DFT results

Al/Co-terminated CoAl(110) with one outermost Al atom replaced by Pd / r2SCAN+rVV10 on rescaled rev-vdW-DF2 geometries (remark: the same calculation in rev-vdW-DF2 missed its lab check on pure metals; the slab may have a lower magnetic state) / energy to replace one aluminum atom with palladium using the elemental solids as reservoirs: 1.72 eV / segregation energy E_seg with respect to the same type of site at a depth of 4.1 Å (negative if this site is favoured): -0.80 eV
Sr-doped, O-deficient Pca2_1 HfO2 with Sr on 3.12% of cation sites and O vacancies on 1.56% (charge-compensating) plus 3.12% (uncompensated) of the O sites, fully relaxed Hf31SrO61 supercell, one special quasi-random structure / r2SCAN+rVV10 / average QTAIM atomic charge of Sr: 1.58 e / average QTAIM atomic charge of Hf: 2.64 e / average QTAIM atomic charge of O: -1.37 e
amorphous In-Ga oxide (In:Ga = 2:1), O atom (neighbours In at 2.16 Å (which has 5 O), In at 2.18 Å (5 O), In at 2.24 Å (5 O), In at 2.44 Å (6 O); 2.33 Å from the defect) at an O vacancy holding one H (charge +1; as H on metal; the missing O was bonded to 2 In and 1 Ga; nearest metals Ga at 1.9 Å, In at 2.3 Å, In at 2.6 Å, In at 3.2 Å and In at 3.4 Å) / DFT (r2SCAN) (remark: not checked against measurements; a learned potential made the glass; without the cell's charged background, about 0.2 eV higher per unit of positive charge; with the core hole its sign may differ) / initial-state O 1s core-level binding energy shift relative to the O average in the defect-free film: 0.82 eV / defect-induced initial-state shift in the O 1s binding energy of the same atom: 0.61 eV
Ga solute atom in the [001]-tilt Σ5 (210) symmetric grain boundary of bcc Mo, solute coverage of one atom per 0.89 nm² / DFT (PBEsol) (remark: only its sign in r2SCAN was checked against measurements) / Rice-Wang ΔW_sep per solute, most favorable free-surface site on either side of the fracture (< 0 embrittling): -1.22 eV
polar orthorhombic (Pca21) ZrO2 with Ce on 12.5% of the cation sites, (111) film at +2% biaxial strain, one quasi-random Zr28Ce4O64 cell, uniform polarization reversal through the tetragonal structure / DFT (r2SCAN) (remark: not checked against measurements) / energy of the polarization-reversed state with respect to the starting state, for a fixed dopant arrangement: -2.0 meV per formula unit / c-axis spontaneous polarization, half the polarization change on switching: 39.2 μC cm⁻²
bare anatase TiO2(001), etch step HCl(g) → Cl (on 1 Ti) + H (on 1 O), with the surface's Ti-O parted (HCl splitting its H-Cl bond, starting over Ti and O), 1.28 nm² cell / RPBE//r2SCAN+rVV10 (remark: not checked against measurements; the surface is metastable, as it has a lower form) / reaction energy with the separated reactants as the zero of energy: -1.65 eV
rocksalt magnesium monoxide, substitutional vanadium on the magnesium site, net magnetization 0 μB (q = +3), 1 μB (q = +2) / DD-r2SCAN / mass-weighted structural difference ΔQ = (Σ mi ΔR_i²)^½ between charge states +3 and +2: 1.15 amu^½ Å / max. atomic displacement, +3/+2: 0.11 angstrom
the third intermediate in the aqueous cleavage of the Si-O bond of Si(OSiH3)F2-OSiH3 (a cluster model of SiO2) by OH⁻, 6 further explicit waters, etchant at 1 mol/L, associative path; at this point: adduct / ωB97M-V/SMD//B3LYP-D4 / Wiberg bond index (WBI) for the Si-O bond to the departing group: 0.47 / IAO partial charge of the central Si: 1.87 e / net atomic charge of the leaving O from IAO population analysis: -0.96 e
the reactant complex of the gas-phase abstraction Ir(Me-amd)(CO)2 + CH3 → Ir(CH3NC(CH3)NCH2)(CO)2 + CH4, doublet; Me-amd: N,N'-dimethylacetamidinate / ωB97X-D3(BJ) / d(C–H) for the bond broken by the reaction: 1.11 angstrom / Mayer bond index of the C-H bond that the reaction cleaves: 0.95 / r(C–H) for the bond made in the reaction: 3.29 angstrom / MBO of the C–H bond that forms in the reaction: 0.00
elemental ruthenium (Fm-3m), biaxial tension, εxx = εyy, σzz = 0, z ⊥ (100) / DFT (r2SCAN) (remark: run without spin, though a magnetic state lies lower at the highest stress; past the first instability in r2SCAN) / change in volume when biaxially strained by 6%: 6.7 % / change in volume when biaxially strained by 8%: 8.9 % / change in volume when biaxially strained by 10%: 10.7 % / change in volume when biaxially strained by 11.3%: 11.5 % / change in volume when biaxially strained by 12%: 11.8 % / change in volume when biaxially strained by 12.5%: 11.8 %
adsorbate-free Ti (0001) facet, C atom (in C4H10NSi; bonded to 2 H and Si, and to 3 Ti of the surface) of reacted SiMe2(NMe2)2 (split into C4H10NSi (on Ti), 2 × H (on Ti) and C2H6N (on Ti)), surface coverage 0.84 nm⁻² / PBEsol ΔSCF on r2SCAN+rVV10 geometries (remark: not checked against measurements; other products may be lower) / vacuum-referenced C 1s binding-energy shift (work function of the adsorbate-free surface added) vs. gas-phase SiMe2(NMe2)2 (C bonded to 3 H and Si): -1.26 eV
bare (111)-oriented Rh, gain peak (mostly the C-H stretch of CH bonded to two C and Ru) in the infrared difference spectrum (after less before, reacting groups only, field normal to the surface, 20 cm-1 line width) of the step RuCp2 → Ru(C5H5)* + C5H5*, supercell cross-section 1.0 nm² / r2SCAN+rVV10 (remark: such values missed their lab check in r2SCAN+rVV10; the product may have lower forms) / harm. freq.: 3239 cm^-1